Formula, Symmetry, System, Functional, Remark, Result
4H-silicon carbide, P6_3mc, "magnesium-phosphorus pair (Mg_Si–P_C), 4H polytype, charge +1, spin 1, on the quasi-cubic site of C and the quasi-cubic site of Si, about Cs symmetry, nucleus: Si with 4 C at 1.85 to 1.88 Å, 1.85 Å from the atom with the most spin, mean of 2 alike, the higher in isotropic coupling's size of 2 such", DD-PBE0 on HSE06 geometries, -, atomic spin population (Voronoi partitioning) 0.003 electrons
bixbyite indium oxide, Ia-3, "technetium at the indium position (Tc_In), charge +3, spin 1/2, on the In site with 6 O at a mean 2.19 Å, about C2 symmetry, nucleus: In with 5 O at 2.08 to 2.20 Å, 3.48 Å from the atom with the most spin, mean of 2 alike", r²SCAN on HSE06 geometries, -, atomic spin population (Voronoi partitioning) 0.001 electrons
zinc-blende GaAs, F-43m, "Mn on Ga's site, charge -1, spin 5/2, about Td symmetry, nucleus: Ga with 4 As at 2.42 to 2.47 Å, 4.02 Å from the atom with the most spin, mean of 12 alike", hybrid DFT (HSE06), -, atomic spin population (Voronoi partitioning) 0.011 electrons; s contribution to the site's PAW-sphere spin magnetisation 0.004 electrons; atomic p spin population ρp (PAW sphere) 0.005 electrons; d contribution to the site's PAW-sphere spin magnetisation 0.001 electrons
zinc-blende InP, F-43m, "Se on P's site next to a vacancy of P, charge +1, spin 1/2, about C1 symmetry, nucleus: P with 4 In at 2.55 to 2.56 Å, 2.56 Å from the atom with the most spin", PBEsol on HSE06 geometries, this charge is never the stable one, atomic spin population (Voronoi partitioning) 0.051 electrons
hexagonal La2O3, P-3m1, "Sc on La's site, charge -1, spin 1/2, about Cs symmetry, nucleus: La with 7 O at 2.39 to 2.84 Å, 3.75 Å from the atom with the most spin, mean of 2 alike", PBEsol on HSE06 geometries, the cell is far too small for this state, atomic spin population (Voronoi partitioning) 0.088 electrons
diamond cubic silicon, -, "gold-antimony pair (Au_Si–Sb_Si), charge 0, spin 1, about C3v symmetry, nucleus: Si with 3 Si at 2.31 to 2.35 Å and 1 Au at 2.39 Å, 2.39 Å from the atom with the most spin, mean of 3 alike", hybrid DFT (HSE06), the ground state is unsure, atomic spin population (Voronoi partitioning) 0.260 electrons; s contribution to the site's PAW-sphere spin magnetisation 0.012 electrons; atomic p spin population ρp (PAW sphere) 0.095 electrons; d contribution to the site's PAW-sphere spin magnetisation 0.004 electrons
HZO, Pc, "lanthanum-tungsten pair (La_Hf–W_Hf), polar orthorhombic phase, Hf and Zr in alternate (001) planes, charge -2, spin 3/2, about C1 symmetry, nucleus: Zr with 7 O at 2.08 to 2.22 Å, 3.43 Å from the atom with the most spin", hybrid DFT (HSE06), -, atomic spin population (Voronoi partitioning) 0.009 electrons; s contribution to the site's PAW-sphere spin magnetisation 0.004 electrons; d contribution to the site's PAW-sphere spin magnetisation 0.007 electrons
zirconium silicate, I4_1/amd, "aluminum-fluorine pair (Al_Si–F_O), charge -1, spin 1/2, about Cs symmetry, nucleus: Zr with 7 O at 2.16 to 2.34 Å and 1 F at 2.25 Å, with the most spin", hybrid DFT (HSE06), -, atomic spin population (Voronoi partitioning) 0.728 electrons; s contribution to the site's PAW-sphere spin magnetisation 0.065 electrons; atomic p spin population ρp (PAW sphere) -0.004 electrons; d contribution to the site's PAW-sphere spin magnetisation 0.585 electrons; Nf↑ − Nf↓ in the atom's PAW sphere 0.001 electrons
wurtzite AlN, P63mc, "Hf on Al's site next to Zr on Al's site, charge 0, spin 1, about Cs symmetry, nucleus: Hf with 5 N at 2.05 to 2.88 Å, part of the defect, 2.84 Å from the atom with the most spin", DD-PBE0 on HSE06 geometries, the ground state is unsure, atomic spin population (Voronoi partitioning) 0.475 electrons
m-zirconia, -, "chlorine-tantalum pair (Cl_O–Ta_Zr), charge 0, spin 1, on the O site with 3 Zr at a mean 2.09 Å, about C1 symmetry, nucleus: Zr with 7 O at 2.05 to 2.28 Å, 3.19 Å from the atom with the most spin", hybrid DFT (HSE06), -, atomic spin population (Voronoi partitioning) 0.058 electrons; s contribution to the site's PAW-sphere spin magnetisation 0.005 electrons; d contribution to the site's PAW-sphere spin magnetisation 0.039 electrons; Nf↑ − Nf↓ in the atom's PAW sphere 0.001 electrons
baddeleyite-type hafnium oxide, -, "tin-oxygen pair (Sn_Hf–O_i), charge -1, spin 1/2, about C1 symmetry, nucleus: Sn with 7 O at 2.03 to 2.29 Å, part of the defect, 3.62 Å from the atom with the most spin", hybrid DFT (HSE06), this charge is never the stable one, atomic spin population (Voronoi partitioning) 0.000 electrons
zinc-blende GaP, F-43m, "Si on Ga's site next to interstitial H, charge +1, spin 1/2, about C3v symmetry, nucleus: P with 4 Ga at 2.34 to 2.36 Å, 3.56 Å from the atom with the most spin, mean of 3 alike", DD-PBE0 on HSE06 geometries, this charge is never the stable one, atomic spin population (Voronoi partitioning) 0.015 electrons
hafnon (hafnium silicate), -, "antimony at the hafnium position (Sb_Hf), charge -2, spin 1/2, about D2d symmetry, nucleus: Hf with 8 O at 2.03 to 2.39 Å, 3.64 Å from the atom with the most spin, mean of 4 alike", hybrid DFT (HSE06), this charge is never the stable one, atomic spin population (Voronoi partitioning) 0.014 electrons; d contribution to the site's PAW-sphere spin magnetisation 0.015 electrons
β-silicon nitride, -, "osmium at the silicon position (Os_Si), charge +1, spin 1/2, about Cs symmetry, nucleus: Si with 4 N at 1.73 Å, 5.36 Å from the atom with the most spin, mean of 2 alike", hybrid DFT (HSE06), -, atomic spin population (Voronoi partitioning) 0.001 electrons; atomic p spin population ρp (PAW sphere) 0.001 electrons
zinc blende SiGe, -, "niobium at the silicon position (Nb_Si), an ordered alloy, charge -1, spin 1, about Td symmetry, nucleus: Ge with 3 Si at 2.38 Å and 1 Nb at 2.53 Å, 2.53 Å from the atom with the most spin, mean of 4 alike", hybrid DFT (HSE06), -, atomic spin population (Voronoi partitioning) 0.029 electrons; s contribution to the site's PAW-sphere spin magnetisation -0.009 electrons; atomic p spin population ρp (PAW sphere) -0.025 electrons; d contribution to the site's PAW-sphere spin magnetisation 0.014 electrons
C-type yttrium oxide, -, "chlorine at the oxygen position (Cl_O), charge -1, spin 1, about C1 symmetry, nucleus: Y with 6 O at 2.27 to 2.33 Å, 3.62 Å from the atom with the most spin", hybrid DFT (HSE06), -, atomic spin population (Voronoi partitioning) 0.111 electrons; s contribution to the site's PAW-sphere spin magnetisation 0.006 electrons; atomic p spin population ρp (PAW sphere) 0.012 electrons; d contribution to the site's PAW-sphere spin magnetisation 0.059 electrons; Nf↑ − Nf↓ in the atom's PAW sphere 0.003 electrons